Na2AgLuCl6 [P21/c]; DFT (r2SCAN); density 3.72 g/cm³; energy above competing phases 5 meV/atom; cohesive energy 3.71 eV/atom
RhSe [P63/mmc]; DFT (r2SCAN); magnetic moment 0.00 μB/atom
Rb2WO4 [Fd-3m]; DFT-PBE; density 4.82 g/cm³; energy above competing phases 60 meV/atom; cohesive energy 5.36 eV/atom
Ti(PO4)Cl [P4/nmm]; r²SCAN+rVV10; shear modulus 31 GPa; Young's modulus 76 GPa
NiPd8Al [Cmmm]; DFT-PBE; formation energy -0.26 eV/atom
UAsN [P4/nmm]; DFT-PBEsol; largest atomic moment 1.17 μB; magnetisation 0.36 T; size of the spin polarisation at Fermi level 86 %; lead of parallel spins over the best other order 11 meV per magnetic atom
KScCl2F2 [P4/mmm]; DFT (r2SCAN); formation energy -3.20 eV/atom
K2MgFeF6 [Immm]; r²SCAN+U; computed least direct gap 3.42 eV
zinc-blende PdH; DFT-PBEsol; formation energy -0.17 eV/atom
Y3BC3 [Cmcm]; DFT (r2SCAN); volume 15.2 Å³/atom
CrSiS3 [R-3]; DFT-PBE; density 2.66 g/cm³; energy above competing phases 58 meV/atom; cohesive energy 4.20 eV/atom
Rb3Cu3As2 [R-3m]; hybrid DFT (HSE06); computed band gap 2.07 eV
FeAuF4 [Pmna]; r²SCAN+U; density 5.91 g/cm³; energy above competing phases 97 meV/atom
NaCO3 [P21/c]; DFT (r2SCAN); formation energy -1.45 eV/atom
MnAlSb2O6 [P-1]; r²SCAN+rVV10; formation energy -2.07 eV/atom
sulvanite-type Cu3NbTe4 [P-43m]; hybrid DFT (HSE06); computed least direct gap 2.08 eV; density 6.04 g/cm³; energy above competing phases -102 meV/atom
EuMgZn [Pnma]; DFT-PBE; density 5.21 g/cm³; energy above competing phases 12 meV/atom; cohesive energy 1.73 eV/atom; states at Fermi level 0.93 per eV per atom
Na4ReO4N [I4]; DFT (r2SCAN); bulk modulus 48 GPa
A-site-ordered perovskite EuCu3Fe4O12; DFT (r2SCAN); largest atomic moment 6.25 μB; magnetisation 0.44 T; size of the spin polarisation at Fermi level 60 %; lead of parallel spins over the best other order -12 meV per magnetic atom
KAg2FeV2O8 [P-3]; r²SCAN+U; magnetic moment 0.00 μB/atom
NdInTe2 [R-3m]; r²SCAN+rVV10; formation energy -1.16 eV/atom
perovskite-type LaRh3B; DFT (r2SCAN); bulk modulus 176 GPa
CaNpIr3In [P-3m1]; DFT (r2SCAN); volume 19.3 Å³/atom
MgBe2Al(PO4)3 [C2]; hybrid DFT (HSE06); magnetic moment 0.00 μB/atom
SrAgO2 [Cmcm]; DFT (r2SCAN); largest atomic moment 0.14 μB
Ba2FeWO6 double perovskite [Fm-3m]; hybrid DFT (HSE06); magnetic moment 0.00 μB/atom
MgCuGe [P4/nmm]; DFT (r2SCAN); magnetic moment 0.00 μB/atom
Tl4SnSe2S2 [P-1]; r²SCAN+rVV10; density 7.16 g/cm³; energy above competing phases 9 meV/atom; cohesive energy 3.20 eV/atom
MnThO [P21/m], spin polarization neglected; r²SCAN+rVV10; density 9.83 g/cm³; cohesive energy 5.75 eV/atom; states at Fermi level 0.501 per eV per atom
W4CoC2P2 [P-4m2]; DFT (r2SCAN); density 13.41 g/cm³; energy above competing phases 195 meV/atom; cohesive energy 6.61 eV/atom; states at Fermi level 0.25 per eV per atom
NiTa2Se5 [C2/c]; r²SCAN+rVV10; formation energy -0.83 eV/atom
LaZrPN4 [P21/m]; r²SCAN+rVV10; formation energy -1.52 eV/atom